- bare AlN(11-20), reaction GaCH3(g) → GaCH3* (adsorption of a growth species), 1.07 nm² cell: r2SCAN+rVV10 (remark: charges from the smooth valence density) Bader charge of the adsorbed Ga atom 0.47 e, Bader charge of the adsorbed C atom -0.75 e